First-principles data

Ba2IrPdIn4 [Amm2], (010) surface, 6.8 Å film by PBEsol -> surface energy 0.9 J/m2
AlCu4WTi2 [P21/m], (010)-oriented surface, 8.4 Å thick film by HISS (remark: doubtful: it includes the strain energy of another functional's geometry) -> surface energy 2.1 J/m2